Calculated properties

With r²SCAN, we obtain for an O atom (neighbours Ga at 1.88 Å (which has 3 O), In at 2.10 Å (5 O), In at 2.15 Å (5 O); 3.01 Å from the defect) at an O vacancy with one H 2.3 Å away (charge -1; as H on metal; the missing O was bonded to 1 In and 2 Ga; the metals nearest to the vacant site are Ga at 1.7 Å, In at 1.7 Å, Ga at 2.2 Å, Zn at 3.2 Å and In at 3.2 Å) in amorphous In-Ga-Zn oxide (In:Ga:Zn = 2:1:1) (remark: such values missed their lab check; a learned potential made the glass; it may ionize in a larger cell; metals trap two of the electrons, and in HSE06 such forms are almost never as stable as charge +1) an oxygen-17 quadrupolar coupling C_Q of 4.39 MHz and an asymmetry parameter η of the electric field gradient tensor of 0.46.
Calculations on SiH(CH3)3(ads) → Si(CH3)3(ads) + H(ads) on Ru(0001) at a F precoverage of 11.8 nm⁻² (1.02 nm² cell) with harmonic transition-state theory on optB88-vdW//rev-vdW-DF2 (remark: the same calculation in rev-vdW-DF2 missed its lab check on clean surfaces' barriers; the barrier may be too high, as the path starts above the reactants' lowest state; any barrier to entering the layer is left out; may be too fast, as any rise to the separated fragments isn't counted) yield a decadic logarithm of the reactive sticking coefficient at 300 °C in the absence of blocking by the layer of -5.7.